compound	space group	method	result
La3YO6	P-3m1, #164	r2SCAN	D_calc 6.34 g/cm³; decomposition energy ΔEd (compound minus competing phases) 36 meV per atom; atomisation energy per atom 6.98 eV atom⁻¹
Zn2CoF6	P42/mnm	r2SCAN+U+rVV10	D_calc 4.89 g/cm³; decomposition energy ΔEd (compound minus competing phases) 1 meV per atom
BiMoSbSe5	P1	r2SCAN+rVV10	D_calc 6.23 g/cm³
Co6Pd2B	P4/mmm, #123	r2SCAN	D_calc 8.96 g/cm³; decomposition energy ΔEd (compound minus competing phases) 211 meV per atom; atomisation energy per atom 4.64 eV atom⁻¹; density of states at the Fermi level 0.68 per eV per atom
Mg2ZrV2O6	Pnma	r2SCAN+U	D_calc 4.73 g/cm³
SrAgAl	P-6m2, #187	r2SCAN	D_calc 4.60 g/cm³; decomposition energy ΔEd (compound minus competing phases) 53 meV per atom; atomisation energy per atom 3.00 eV atom⁻¹; density of states at the Fermi level 0.60 per eV per atom
Mn3Cu	Pm-3m	r2SCAN	D_calc 6.89 g/cm³; decomposition energy ΔEd (compound minus competing phases) 108 meV per atom; atomisation energy per atom 3.38 eV atom⁻¹; density of states at the Fermi level 0.63 per eV per atom
BiGeS4	P21/c, #14	r2SCAN+rVV10	D_calc 4.67 g/cm³; decomposition energy ΔEd (compound minus competing phases) 147 meV per atom; atomisation energy per atom 3.39 eV atom⁻¹
YHfSnN3	P1, #1	r2SCAN+rVV10	D_calc 7.09 g/cm³; decomposition energy ΔEd (compound minus competing phases) 75 meV per atom; atomisation energy per atom 6.19 eV atom⁻¹; density of states at the Fermi level 0.14 per eV per atom
NiPd2Cu	P4/mmm, #123	r2SCAN	D_calc 10.61 g/cm³; decomposition energy ΔEd (compound minus competing phases) 31 meV per atom; atomisation energy per atom 4.23 eV atom⁻¹; density of states at the Fermi level 0.80 per eV per atom
CaZrSe3	Pnma	r2SCAN	D_calc 4.88 g/cm³; decomposition energy ΔEd (compound minus competing phases) 73 meV per atom; atomisation energy per atom 4.87 eV atom⁻¹
Na2MnCoH6	Fm-3m, #225	r2SCAN	D_calc 3.07 g/cm³; decomposition energy ΔEd (compound minus competing phases) 67 meV per atom; atomisation energy per atom 2.58 eV atom⁻¹; density of states at the Fermi level 0.05 per eV per atom
Ba2CuZrN3	P21/c, #14	r2SCAN+rVV10	D_calc 5.64 g/cm³; decomposition energy ΔEd (compound minus competing phases) 58 meV per atom; atomisation energy per atom 5.21 eV atom⁻¹
KNaTiF6	P63mc	r2SCAN	D_calc 2.41 g/cm³; decomposition energy ΔEd (compound minus competing phases) 56 meV per atom; atomisation energy per atom 4.76 eV atom⁻¹
LiBa2TcO6	Fm-3m, #225	r2SCAN	D_calc 5.96 g/cm³; decomposition energy ΔEd (compound minus competing phases) -80 meV per atom; atomisation energy per atom 5.30 eV atom⁻¹
ZnBe3Mo4N8	Pm, #6	r2SCAN	D_calc 6.62 g/cm³; decomposition energy ΔEd (compound minus competing phases) 35 meV per atom; atomisation energy per atom 5.37 eV atom⁻¹